DFT results

When H2SnTa3 (R32) is calculated with r²SCAN, the highest Γ-point phonon frequency without LO–TO splitting is 1535 1/cm, the min. optical phonon freq. is 86 1/cm and the H vibrational wavenumber (in phase with its own images) is 1277 1/cm.